- gaseous RuI(CO), name: carbonyliodoruthenium: ωB97X-D3(BJ) (remark: a ground state's spin is unsure) E_ZPE 0.222 eV
- gaseous GaMe2(CH2SiMe3), name: dimethyl(trimethylsilylmethyl)gallium: ωB97X-D3(BJ) E_ZPE 5.712 eV
- gaseous EtC≡CEt⁺, doublet, cation of: 3-hexyne: ωB97X-D3(BJ) E_ZPE 3.790 eV
- gaseous Ti(MeCp)Br3⁺, doublet, cation of: tribromo(methylcyclopentadienyl)titanium: ωB97X-D3(BJ) E_ZPE 3.129 eV
- gaseous WF5(NEtMe)⁺, doublet, cation of: (ethylmethylamido)pentafluorotungsten: ωB97X-D3(BJ) (remark: the ion is at best metastable) E_ZPE 3.351 eV
- gaseous SiMe2(OSiH3)⁺, singlet, cation of: dimethyl(siloxo)silicon: ωB97X-D3(BJ) E_ZPE 2.840 eV
- gaseous TiF4(NMe3), name: tetrafluoro(trimethylamine)titanium: ωB97X-D3(BJ) E_ZPE 3.657 eV
- gaseous CF3SO3H, name: trifluoromethanesulfonic acid: ωB97X-D3(BJ) E_ZPE 1.092 eV